Task: estimate the HSE06 hybrid DFT result for H in an interstitial position in Zn₃BeSe₄ (P4̄3m, #215).
Answer: (-/+) level relative to the valence band maximum 1.60 eV and (-/+) level's depth below the conduction band minimum 1.38 eV